Computed values

DFT (r2SCAN) gives one impact of a neutral 25 eV Ar atom on initially adsorbate-free p(2×2) asymmetric-dimer Si(100) slab with F added at an areal density of 13.5 nm⁻² (incident along the normal, on a line that passes 0.72 Å from F 1.0 Å above the top and 1.81 Å from Si 0.2 Å below the top, slab at 0 K) (remark: not checked against measurements; one trajectory, not a mean) an energy of the relaxed post-impact slab and all outgoing species at rest, relative to the initial slab plus the isolated projectile of 2.84 eV.
RPBE on r2SCAN geometries predicts that one impact of a neutral 15 eV Ar atom on clean m-HfO2(-111) (incident along the normal, aimed at a point 0.1 Å from the highest atom, which is O, on a line that passes 0.10 Å from O at the top and 1.82 Å from Hf 0.9 Å below the top, slab at 0 K) (remark: not checked against measurements; one trajectory, not a mean) has an energy of the relaxed post-impact slab and all outgoing species at rest, relative to the initial slab plus the isolated projectile of 2.44 eV.